DFT results

Task: estimate the rev-vdW-DF2//r2SCAN+rVV10 result for the reaction GeH2(g) + H* → GeH3* (insertion in a surface bond) at a surface Si atom on hydrogen-passivated silicon (110) surface (1.25 nm² surface cell) (remark: not checked against measurements).
Answer: energy barrier measured from the adsorbed state 0.25 eV, ΔETS with reactants at infinite separation as reference -0.57 eV and reverse barrier 1.33 eV

Q: What does B3LYP-D4/C-PCM give for the second transition state in the aqueous cleavage of the Si-O bond of Si(OH)2-O in the ring Si(OH)2O(SiH2O)4 (a cluster model of SiO2) by H3PO4 (3 further explicit waters, etchant at 1 mol/L, associative path; at this point: H transfer)?
A: The internuclear distance of the scissile Si–O bond to the leaving group is 1.848 Å and the magnitude of the imaginary wavenumber is 560 cm-1.